Simulation summary

Compound & Symmetry & Theory & Remark & Result \\
\hline
Ag2Al2TeSe3 & C2 & r²SCAN+rVV10 and r²SCAN & - & peak center of the strongest Raman line 170 cm^-1; percent of the area under the Raman spectrum due to the strongest band 46; scattering efficiency of the strongest Raman line 1200 ×10⁻⁹ per cm per sr; total Raman scattering efficiency S 2500 ×10⁻⁹ per cm per sr; average electronic permittivity ε_el 6.52 \\
PbO2 & C2/m & r²SCAN with spin–orbit coupling & The undoped crystal's own electrons and holes change the coefficient by 10 μV/K or more up to 10¹⁹ per cm³ at 300 K, up to 10²⁰ at 600 K and up to 10²¹ at 900 K, and the second set's often at heavier doping and lower temperature too. Those values, of which some even have their sign reversed, hang on the gap, and on giving electrons and holes the same relaxation time. r2SCAN usually makes a gap too narrow. HSE06 gives these bands a gap of 0.77 eV & intrinsic conductivity normalised by the relaxation time τ at 300 K 0.37 ×10¹⁸ per Ω m s; intrinsic conductivity normalised by the relaxation time τ at 600 K 2.4 ×10¹⁸ per Ω m s; intrinsic conductivity normalised by the relaxation time τ at 900 K 5.6 ×10¹⁸ per Ω m s \\